With r²SCAN, we obtain for Fe2MnGa (F-43m) an average net Bader charge per Fe atom of -0.07 e, an average net Bader charge per Mn atom of 0.33 e and an average net Bader charge per Ga atom of -0.20 e.
Calculations on Ca2PtZn (P4/mmm) with r²SCAN yield an average net Bader charge per Ca atom of 1.33 e, an average net Bader charge per Pt atom of -1.65 e and an average net Bader charge per Zn atom of -1.01 e.
With r²SCAN, we obtain for alpha-manganese monoarsenide (P63/mmc) an average net Bader charge per Mn atom of 0.89 e and an average net Bader charge per As atom of -0.89 e.
Calculations on FrY3F10 (Fm-3m) with r²SCAN yield an average net Bader charge per Fr atom of 0.95 e, an average net Bader charge per Y atom of 2.42 e and an average net Bader charge per F atom of -0.82 e.